Calculated properties

HSE06 ΔSCF on r²SCAN+rVV10 geometries predicts that a surface Zr atom (bonded to 6 O, and to C of the adsorbate; 0.8 Å below the adsorbate-free surface's top heavy atom) beside intact adsorbed AlEt3 on bare m-ZrO2(-111) surface (adsorbed at an areal density of 0.75/nm²) (remark: its lab check passed, but had no case like this; less sure for a transition metal in a compound) has a Zr 3d5/2 relative binding energy (substrate line set to zero) of 0.01 eV.